Computed values

compound; space group; method; result; expt.
Sr2HgBi2; Ibam; PBEsol; "density 7.590 g/cm³; mean distance to the nearest neighbour 3.104 Å; lattice constant a 7.093 Å; lattice constant b 13.94 Å; lattice constant c 7.027 Å; mean distance from Sr to its 8 nearest neighbours 3.460 Å"; -
Ga4As3P; P-43m; PBEsol; "density 5.045 g/cm³; mean distance to the nearest neighbour 2.404 Å; lattice constant a 5.604 Å; mean distance from P to its 4 nearest neighbours 2.381 Å; mean distance from As to its 4 nearest neighbours 2.442 Å"; -
RuCo2IrSi8; Cmmm; PBEsol; "density 6.434 g/cm³; mean distance to the nearest neighbour 2.322 Å; lattice constant a 7.547 Å; lattice constant b 11.53 Å; lattice constant c 3.771 Å; mean distance from Co to its 8 nearest neighbours 2.298 Å"; -
ordered Ga0.5Al0.5Sb0.75As0.25; P3m1; PBEsol; "density 4.826 g/cm³; mean distance to the nearest neighbour 2.576 Å; lattice constant a 4.244 Å; lattice constant c 13.98 Å; mean distance from Sb to its 4 nearest neighbours 2.633 Å; mean distance from As to its 4 nearest neighbours 2.532 Å"; -
ordered Al0.75In0.25P; P-43m; PBE; "density 3.000 g/cm³; mean distance to the nearest neighbour 2.415 Å; lattice constant a 5.614 Å; mean distance from In to its 4 nearest neighbours 2.538 Å; mean distance from Al to its 4 nearest neighbours 2.397 Å"; -
Ca4Li7Al; P2/m; PBEsol; "density 1.277 g/cm³; mean distance to the nearest neighbour 3.092 Å; lattice constant a 6.067 Å; lattice constant b 5.867 Å; lattice constant c 8.618 Å; β of the conventional cell 91.74 °"; -
ordered Al0.125In0.25Ga0.625As; I-4m2; PBEsol; "density 5.213 g/cm³; mean distance to the nearest neighbour 2.482 Å; lattice constant a 8.152 Å; lattice constant c 11.55 Å; mean distance from Ga to its 4 nearest neighbours 2.467 Å; mean distance from Al to its 4 nearest neighbours 2.466 Å"; -
ordered Al0.5In0.5N; Pmc21; r²SCAN; "density 5.519 g/cm³; mean distance to the nearest neighbour 1.956 Å; mean distance from In to its 4 nearest neighbours 2.156 Å; mean distance from Al to its 4 nearest neighbours 1.906 Å"; -
Be2SeS; P-4m2; PBE; "density 3.358 g/cm³; mean distance to the nearest neighbour 2.161 Å; mean distance from Se to its 4 nearest neighbours 2.221 Å; mean distance from S to its 4 nearest neighbours 2.141 Å"; -
Ta3NbO10; P1; PBEsol; "density 7.883 g/cm³; mean distance to the nearest neighbour 1.885 Å; lattice constant a 4.872 Å; lattice constant b 5.529 Å; lattice constant c 6.851 Å; mean distance from Nb to its 6 nearest neighbours 2.005 Å"; -
ordered Ba0.5Ca0.5FCl; Imma; PBE; "density 3.682 g/cm³; mean distance to the nearest neighbour 2.661 Å; lattice constant a 5.906 Å; lattice constant b 6.026 Å; lattice constant c 14.51 Å; mean distance from Ca to its 4 nearest neighbours 2.329 Å"; -
Sn3PbTe4; Pm-3m; PBE; "density 6.649 g/cm³; mean distance to the nearest neighbour 3.224 Å; lattice constant a 6.448 Å; mean distance from Sn to its 6 nearest neighbours 3.224 Å; mean distance from Pb to its 6 nearest neighbours 3.224 Å"; -
ordered Sn0.1875Si0.125Ge0.6875; Pm; r²SCAN; "density 5.102 g/cm³; mean distance to the nearest neighbour 2.470 Å; lattice constant a 7.113 Å; lattice constant b 4.108 Å; lattice constant c 13.49 Å; β of the conventional cell 90.02 °"; -
YScAl4N6; Cm; r²SCAN; "density 4.479 g/cm³; mean distance to the nearest neighbour 2.047 Å; lattice constant a 15.67 Å; lattice constant b 3.014 Å; lattice constant c 5.405 Å; β of the conventional cell 108.8 °"; -
ordered Al0.5In1.5PO5; P1; r²SCAN; "density 4.970 g/cm³; mean distance to the nearest neighbour 1.694 Å; lattice constant a 5.069 Å; lattice constant b 6.562 Å; lattice constant c 6.929 Å; mean distance from In to its 5 nearest neighbours 2.304 Å"; -
SeS5; C2; PBE+D3(BJ); "density 2.774 g/cm³; mean distance to the nearest neighbour 2.105 Å; lattice constant a 11.79 Å; lattice constant b 4.178 Å; lattice constant c 7.576 Å; β of the conventional cell 129.9 °"; -
Ta3V; Fm-3m; PBEsol; "density 14.86 g/cm³; mean distance to the nearest neighbour 2.783 Å; lattice constant a 6.426 Å; mean distance from V to its 8 nearest neighbours 2.783 Å; mean distance from Ta to its 8 nearest neighbours 2.783 Å"; -
Y3In3GaAlN8; C222; PBEsol; "density 6.832 g/cm³; mean distance to the nearest neighbour 2.213 Å; lattice constant a 6.564 Å; lattice constant b 9.170 Å; lattice constant c 6.622 Å; mean distance from In to its 6 nearest neighbours 2.337 Å"; -
ordered Sn0.5Ge0.5S0.75Te0.25; Pm; rev-vdW-DF2; "density 5.005 g/cm³; mean distance to the nearest neighbour 2.584 Å; lattice constant a 4.669 Å; lattice constant b 3.946 Å; lattice constant c 10.92 Å; β of the conventional cell 90.27 °"; -
LaIn2ScO6; R3; PBEsol; "density 6.369 g/cm³; mean distance to the nearest neighbour 2.126 Å; lattice constant a 5.594 Å; lattice constant c 14.71 Å; mean distance from In to its 6 nearest neighbours 2.204 Å; mean distance from La to its 6 nearest neighbours 2.453 Å"; -
ordered Ga0.6Al0.4As0.6P0.4; Cm; LDA; "density 4.297 g/cm³; mean distance to the nearest neighbour 2.372 Å; lattice constant a 12.99 Å; lattice constant b 3.917 Å; lattice constant c 9.595 Å; β of the conventional cell 119.5 °"; -
Li4ClF3; Pm-3m; PBE; "density 2.282 g/cm³; mean distance to the nearest neighbour 2.220 Å; lattice constant a 4.439 Å; mean distance from F to its 6 nearest neighbours 2.220 Å; mean distance from Cl to its 6 nearest neighbours 2.220 Å"; -
columbium carbide; I4/mmm; PBEsol; "density 7.919 g/cm³; mean distance to the nearest neighbour 2.223 Å; mean distance from Nb to its 6 nearest neighbours 2.224 Å"; NbC (Fm-3m): density = 7.78 g/cm³ (theoretical density)
ordered In0.5Al0.125Ga0.375P; P3m1; PBEsol; "density 4.319 g/cm³; mean distance to the nearest neighbour 2.412 Å; lattice constant a 7.988 Å; lattice constant c 6.564 Å; mean distance from Ga to its 4 nearest neighbours 2.394 Å; mean distance from Al to its 4 nearest neighbours 2.378 Å"; -